DFT results

formula & system & functional & remark & result \\
\hline
otherwise H-covered Ge(110) & band of the bend of GeH bonded to three Ge (2 modes per cell) at the reacting site before the step SiH2Cl2(g) → SiHCl2* + H* (at two bonded surface atoms (bare Ge and bare Ge)), 1.4 nm² cell & r²SCAN+rVV10 & - & position of the band's lowest-lying mode in the harmonic approximation 566 1/cm; highest harmonic normal-mode frequency within the band 580 1/cm \\
otherwise H-covered Si(001)-2×1 & band of the antisymmetric Ge-H stretch of GeH3 bonded to Ge (mixed with the antisymmetric Ge-H stretch of GeH3 bonded to Si; 2 modes per cell) at the reacting site after the step Ge2H6(g) → GeH3* + GeH3* (at neighbouring atoms of two dimers in one row (bare Si and bare Ge)), 2.4 nm² cell & r²SCAN+rVV10 & the product may have lower forms & position of the band's lowest-lying mode in the harmonic approximation 2136 1/cm; highest harmonic normal-mode frequency within the band 2152 1/cm; harmonic vibrational frequency for an electric field normal to the surface 2152 1/cm; harmonic vibrational wavenumber for polarisation in the surface plane 2140 1/cm \\
hydroxylated h-La2O3(0001) (10.0 OH nm⁻²) & band of the bend of OH bonded to three La (mixed with the skeletal bend at OH bonded to three La; antisymmetric La-O stretch of OH bonded to three La; the 6th highest in wavenumber of 6 such; 10 modes per cell), 1.2 nm² supercell & r²SCAN+rVV10 & such values missed their lab check in r2SCAN+rVV10; one of several forms of this termination; less sure, as it couples to atoms that were held & position of the band's lowest-lying mode in the harmonic approximation 342 1/cm; highest harmonic normal-mode frequency within the band 440 1/cm; harmonic vibrational frequency for an electric field normal to the surface 378 1/cm; harmonic vibrational wavenumber for polarisation in the surface plane 397 1/cm \\
NH2/H-terminated AlN(10-10) (one NH2 on each surface Al, one H on each surface N) & band of the twist of CH2 bonded to C and N (3 modes per cell) at the reacting site after the step N-H* + Hf(NEtMe)4 → N-Hf(NEtMe)3* + HNEtMe, 0.9 nm² supercell & r²SCAN+rVV10 & noisy force constants; the product may have lower forms & position of the band's lowest-lying mode in the harmonic approximation 1293 1/cm; highest harmonic normal-mode frequency within the band 1327 1/cm \\
OH-terminated amorphous SiO2 (4.1 OH nm⁻²) & band of the bend of OH bonded to Si (mixed with the Si-O stretch of OH bonded to Si; the 3rd highest in wavenumber of 3 such; 2 modes per cell) at the reacting site before the step O-H* + SiH3(NiPr2) → O-SiH3* + HNiPr2, 1.5 nm² supercell & r²SCAN+rVV10 & such values missed their lab check in r2SCAN+rVV10; one small patch, and a learned potential made the glass; less sure, as it couples to atoms that were held & position of the band's lowest-lying mode in the harmonic approximation 847 1/cm; highest harmonic normal-mode frequency within the band 875 1/cm; harmonic vibrational frequency for an electric field normal to the surface 854 1/cm; harmonic vibrational wavenumber for polarisation in the surface plane 861 1/cm \\
hydroxylated monoclinic HfO2(-111), with 2.3 terminal OH and 2.3 bridging OH per nm² & band of the O-H stretch of hydrogen-bonded OH bonded to two Hf (3 modes per cell), 1.3 nm² cell & r²SCAN+rVV10 & such values missed their lab check in r2SCAN+rVV10 & position of the band's lowest-lying mode in the harmonic approximation 3112 1/cm; highest harmonic normal-mode frequency within the band 3117 1/cm \\
H-covered 4H-SiC(000-1) with bilayer steps & band of the bend of SiH bonded to three C (4 modes per cell) at the reacting site before the step H* + H* → H2(g) (at two neighbouring atoms of a step's edge (Si-H and Si-H); with very narrow terraces), 2.6 nm² cell & r²SCAN+rVV10 & less sure, as it couples to atoms that were held & position of the band's lowest-lying mode in the harmonic approximation 804 1/cm; highest harmonic normal-mode frequency within the band 828 1/cm; harmonic vibrational frequency for an electric field normal to the surface 822 1/cm; harmonic vibrational wavenumber for polarisation in the surface plane 810 1/cm \\
β-Si3N4(0001) functionalized with NH2 at 6.0/nm² and NH at 6.0/nm² & band of the antisymmetric deformation of CH3 bonded to C (mixed with the umbrella of CH3 bonded to O; antisymmetric deformation of CH3 bonded to O; 5 modes per cell) at the reacting site after the step N-H* + Hf(MeCp)2Me(OMe) → N-Hf(MeCp)2(OMe)* + CH4, 1.5 nm² supercell & r²SCAN+rVV10 & such values missed their lab check in r2SCAN+rVV10; the product may have lower forms & position of the band's lowest-lying mode in the harmonic approximation 1462 1/cm; highest harmonic normal-mode frequency within the band 1495 1/cm; harmonic vibrational frequency for an electric field normal to the surface 1489 1/cm; harmonic vibrational wavenumber for polarisation in the surface plane 1471 1/cm \\
hydroxyl-terminated α-Al2O3(0001) (15.3 μ-OH/nm²) & band of the symmetric C-H stretch of CH3 bonded to Si (3 modes per cell) at the reacting site after the step O-H* + SiMe3(NMe2) → O-SiMe3* + HNMe2, 1.4 nm² supercell & r²SCAN+rVV10 & such values missed their lab check in r2SCAN+rVV10; the product may have lower forms & position of the band's lowest-lying mode in the harmonic approximation 2995 1/cm; highest harmonic normal-mode frequency within the band 3008 1/cm; harmonic vibrational frequency for an electric field normal to the surface 3007 1/cm; harmonic vibrational wavenumber for polarisation in the surface plane 2996 1/cm \\
hydroxylated monoclinic ZrO2(-111) (bridging OH density 4.5 nm⁻²) & band of the bend of OH bonded to two Zr (the higher in wavenumber of 2 such; 4 modes per cell) at the reacting site before the step O-H* + MoO2Cl2 → O-MoO2Cl* + HCl, 1.3 nm² supercell & r²SCAN+rVV10 & such values missed their lab check in r2SCAN+rVV10 & position of the band's lowest-lying mode in the harmonic approximation 764 1/cm; highest harmonic normal-mode frequency within the band 783 1/cm \\
hydroxylated wurtzite ZnO(0001) (5.6 bridging OH/nm²) & band of the bend of OH bonded to three Zn (the higher in wavenumber of 2 such; 9 modes per cell), 1.1 nm² supercell & r²SCAN+rVV10 & such values missed their lab check in r2SCAN+rVV10; the slab has an unscreened polarization field & position of the band's lowest-lying mode in the harmonic approximation 545 1/cm; highest harmonic normal-mode frequency within the band 596 1/cm \\